Calculated properties

KGaGeS4 [P21] / r2SCAN+rVV10 / ρ_calc: 2.85 g/cm3 / ΔE vs. competing phases: 1 meV/atom / E_coh: 3.80 eV atom⁻¹
monoclinic MgSr2TeO6 [C2/m, No. 12] / r2SCANh / ΔHf: -2.55 eV atom⁻¹